compound  symmetry  system  method  remark  result  expt.
CuInHfS₄  Imma  -  HSE06  -  calculated direct gap Eg^dir 1.26 eV; calculated energy gap including spin-orbit interaction 1.25 eV  -
Sc₃SiB₆  Pmma  element: Si  r2SCAN  -  surface energy γ of the lowest-energy face in its most stable termination 0.76 J/m2; WF of the most easily formed facet in its most stable termination 5.06 eV; exposed Si fraction on the most stable surface (top view) 94 %  -
Ba₂Zr₅N₈  Cm  -  r2SCAN  -  formation energy per atom -1.59 eV atom⁻¹  -
AsS3  P321  -  r2SCAN+rVV10, without spin-orbit coupling, at 300 K  -  electron DOS mass 5.92 m_e; DOS effective mass md* for holes 1.26 m_e  -
Lu₁₅In₄NbN₂₀  R3m  (011̄5) face  r2SCAN  -  γ_surf 1.23 J/m2  -
NbO  Pm3̄m  -  r2SCAN  -  elongation ratio of the Wulff shape 1; flatness of the Wulff construction 1; percentage of total facet area from the dominant form in the equilibrium morphology 65 %; Wulff-averaged surface energy 1.81 J/m2; energy of formation of a 5 nm nanocrystal -2.029 eV atom⁻¹; ECS sphericity 0.90  -
AgPa₃O₈  P3̄m1  -  r2SCAN+rVV10  -  cell volume per atom 13.5 Å³ per atom  -
Sc3GaB4  P-6m2  -  r2SCAN  -  total magnetic moment per atom 0.00 μ_B/atom  -
YZn(PO4)(SO4)  I-4m2  -  r2SCAN  -  cell volume per atom 11.4 Å³ per atom  -
ordered Ga₀.₅Al₀.₅Sb  P4̄m2  -  HSE06  -  calculated direct gap Eg^dir 1.26 eV  -
ordered NbPtIn₀.₇₅Ga₀.₂₅  Pmm2  -  r2SCAN+rVV10  -  calculated density 12.67 g/cm³; energy above the convex hull of competing phases 152 meV/atom; energy of cohesion 5.67 eV atom⁻¹; DOS(EF) 0.60 per eV per atom  -
ordered Mg₀.₅Zn₀.₅GaAlTeSe₃  P3̄m1  -  HSE06  -  calculated Eg 1.53 eV  -
TcGe  P2₁3  (221) face  r2SCAN  -  γ_surf 2.00 J/m2  -
YAg₂In  Fm3̄m  -  r2SCAN  -  calculated density 8.29 g/cm³; energy above the convex hull of competing phases -25 meV/atom; energy of cohesion 3.47 eV atom⁻¹; DOS(EF) 0.34 per eV per atom  -
rock-salt BaS  Fm-3m  -  HSE06  -  calculated direct gap Eg^dir 3.25 eV; calculated energy gap including spin-orbit interaction 3.07 eV  smallest direct gap = 3.94 eV (NaCl type, single crystal, 2 K, direct gap at X point), band gap = 4.0 eV
Cu2InGaO4  P-3m1  N on O's site  the study of a defect (r2SCAN, along one configuration coordinate)  -  room-temperature spectral width of the acceptor emission 0.23 eV  -
LiCa₃AlAs₂Se₂  P2/m  -  r2SCAN+rVV10  -  cell volume per atom 23.0 Å³ per atom  -
ordered GdGa₀.₅Al₀.₅O₃  P2₁/c  -  HSE06, of the electrons alone, at long wavelengths  -  optical anisotropy Δn 0.028; n 2.003  -
pyrochlore Gd₂Hf₂O₇  -  -  BEEF-vdW  -  cell volume per atom 13.7 Å³ per atom  -
LaIrSe3  Pnma  -  r2SCAN  -  cell volume per atom 22.4 Å³ per atom  -
K2BaLa2Ti4O13  I4/mmm  -  r2SCAN  -  cell volume per atom 13.1 Å³ per atom  -
Hg2GeTe4  I-4  (101) surface  r2SCAN+rVV10  may be polar  γ_surf 0.41 J/m2  -
NiSnP2S6  R3  -  r2SCAN+rVV10  -  calculated density 3.34 g/cm³; energy above the convex hull of competing phases 77 meV/atom; energy of cohesion 3.74 eV atom⁻¹  -
Na₇Bi₂Nb₅O₂₁  R3  -  r2SCAN  -  formation energy per atom -2.30 eV atom⁻¹  -
Y₂Os₃Si₅  Pnnm  -  r2SCAN  -  cell volume per atom 16.3 Å³ per atom  -
Ti₂₀Ga₇Sn₈  Pmma  -  r2SCAN  the magnetic order is undecided  max. atomic moment 0.63 μB; spontaneous magnetization 0.00 T; abs((N_↑ − N_↓)/(N_↑ + N_↓)) at EF 0.00 %; E(lowest non-FM order) − E(FM) -5 meV per magnetic atom  -
ZnGaPS  R3m  Si_P  r2SCAN, against HSE06's band edges  -  Si acceptor level above the valence band maximum 0.58 eV; distance of the deepest charge transition level from the closer band edge 0.58 eV  -
Sc₃Mo₂Tl₂B₈  P6̄m2  -  r2SCAN  -  bulk elastic modulus 159 GPa  -
ScZr₂Ni₂  C2/m  (101̄) face, no spin  r2SCAN  -  E_vac − EF 3.16 eV  -
Ag₃SiO₄  R3c  -  HSE06  -  calculated Eg 0.00 eV  -
KMgAs  P4/nmm  -  G0W0 from r2SCAN  -  one-shot GW band gap 2.45 eV  -
Ti₁₈Al₅Sn₇N₉  Cm  -  PBEsol  -  rigidity modulus 87 GPa; elastic modulus (E) 218 GPa  -